First-principles data

GePd$_{6}$Si$_{2}$ [P-6] by DFT-PBE (remark: doubtful: it includes the strain energy of another functional's geometry) → mixing enthalpy with respect to P-62m Pd$_{2}$Ge and P-62m Pd$_{2}$Si -14.91 meV/atom